Ge<sub>5</sub>S<sub>3</sub>Se<sub>7</sub> [P3m1] by optB88-vdW => ΔH<sub>f</sub> -0.16 eV atom⁻¹
LaNbC<sub>2</sub> [R-3m] by PET-OMat-S (machine-learned potential) => average volume per atom 14.8 Å³/atom